First-principles data

1. AlRu [Pm-3m, No. 221], cleavage along the (210) plane, complementary Ru- and Al-terminated surfaces, initial interplanar distance 0.67 Å at the cleavage plane: RPBE on rescaled r2SCAN geometries (remark: not checked against measurements; may be of another magnetic state) Griffith work of fracture after relaxation in a 1×1 in-plane cell (both fracture surfaces together) 4.67 J/m^2, unrelaxed work of separation (both surfaces combined) 4.90 J/m^2, critical stress σ<sub>c</sub> for rigid cleavage, estimated at the r²SCAN peak-stress opening 30.7 GPa
2. bare amorphous HfO2, etch step *HfBr + HBr(g) → *HfBr-Br + H (on 1 O) (HBr splitting its H-Br bond; once the site has reacted with 1 HBr), 1.19 nm² cell: r2SCAN+rVV10 (remark: one patch of a glass that a learned potential made) Bader charge of the reacting O atom at the transition state -1.37 e, Bader charge of the reacting Hf atom at the transition state 2.61 e, Bader charge of the reacting Br atom at the transition state -0.62 e, Bader charge of the reacting H atom at the transition state 0.55 e
3. isolated neutral Ne–Cl atom pair, lowest-lying electronic state obtained: scalar-relativistic r2SCAN HOMO energy at 0.125 Å -1.97 eV, HOMO energy at 0.15 Å -1.78 eV, HOMO energy at 0.2 Å -2.10 eV, HOMO energy at 0.25 Å -2.60 eV, HOMO energy at 0.3 Å -2.93 eV, HOMO energy at 0.35 Å -4.42 eV
4. clean TiN(100), reaction MoOCl4 → MoOCl3* + Cl* at a full inhibitor layer of butanethiol (bound by BuSH → C4H9S* + ½ H2; 5.6 per nm²), less one molecule per cell,, 1.78 nm² supercell, gas pressure 10 Pa: transition-state theory on r2SCAN+rVV10 (remark: not checked against measurements; from a constrained structure, not a true saddle; other bonds change too; the inhibitors move aside, over an unknown barrier; the reference layer relaxed to a lower form; the top may be a constrained point on the way into the layer; with estimated vibrations) log10 of the reverse rate constant in s⁻¹ at 400 °C 6.7